the gas-phase oxidative addition WCp2 + H2O → WHCp2(OH)
functional: transition-state theory with Eckart tunneling on ωB97M-V//ωB97X-D3(BJ)
remark: this method missed its lab check on rates; needs a change of spin, so may be far slower; may be far slower at low pressure; strong spin-orbit coupling is left out
log10 of the singlet-channel high-pressure limiting rate coefficient in cm³ molecule⁻¹ s⁻¹ at 100 °C: -18.6
log10 of the singlet-channel high-pressure limiting rate coefficient in cm³ molecule⁻¹ s⁻¹ at 200 °C: -17.8
log10 of the singlet-channel high-pressure limiting rate coefficient in cm³ molecule⁻¹ s⁻¹ at 300 °C: -17.1
log10 of the singlet-channel high-pressure limiting rate coefficient in cm³ molecule⁻¹ s⁻¹ at 400 °C: -16.6

aqueous conversion of [Zn(HCO3)(OH)(H2O)3] (trigonal bipyramidal, singlet, ligand bound by 1 O, protonated at O) to [Zn(HCO3)(OH)(H2O)2] (tetrahedral, singlet, ligand bound by 1 O, protonated at O), balanced by liquid water; ligand, in any protonation state: carbonate
functional: r2SCAN-D4/SMD//B3LYP-D4 with no outer waters
remark: not checked against measurements
standard Gibbs energy change at 25 °C: 0.7 kJ mol⁻¹

beta-Si3N4, point defect Si_i, -3 charge state, spin 1/2, near-C3h symmetry
functional: DD-PBE0 on HSE06 geometries
spin population summed over all N atoms: 0.29 electrons
spin population summed over all Si atoms: 0.71 electrons

single S atom adsorbed on free-standing pentagonal PdS2 monolayer
functional: HSE
remark: not checked against measurements
binding energy of the free neutral atom to the sheet (positive if bound): 1.98 eV